Simulation summary

crystal & case & theory & remark & result \\
\hline
W (110), bare & reaction Ru(EtCp)2 → C14H17Ru* + H* (by C-H scission; Ru(EtCp)2 = bis(ethylcyclopentadienyl)ruthenium) at a full inhibitor layer of butylphosphonic acid (bound by BuPO3H2 → PC4H10O3* + ½ H2; 5.4 per nm²), slab cell with a surface area of 1.48 nm² & optB88-vdW//r2SCAN+rVV10 & not checked against measurements; a structure isn't fully relaxed; from a constrained structure, not a true saddle; the inhibitors move aside, over an unknown barrier & transition-state energy (relative to the separated reactants) 5.83 eV; activation barrier (from the adsorbed state) 6.59 eV; shift of the transition-state energy by the inhibitor (inhibited less uninhibited surface, each at its best site) 8.95 eV \\
OH-terminated amorphous SiO2 (4.1 OH nm⁻²) & reaction Mo(CO)6 → Mo(CO)5* + CO at a full inhibitor layer of trimethoxy(propyl)silane (bound by Si(nPr)(OMe)3 + H* → SiC5H13O2* + CH4O; 2.8 per nm²), less one molecule per cell,, slab cell with a surface area of 1.45 nm² & rev-vdW-DF2//r2SCAN+rVV10 & not checked against measurements; one patch of a glass that a learned potential made; the slab has a lower form & transition-state energy (relative to the separated reactants) 0.68 eV; activation barrier (from the adsorbed state) 1.25 eV; shift of the transition-state energy by the inhibitor (inhibited less uninhibited surface, each at its best site) 0.16 eV; reaction energy (from the separated reactants to the adsorbed products) 0.33 eV; reaction energy (from the separated reactants to the separated products) 0.34 eV \\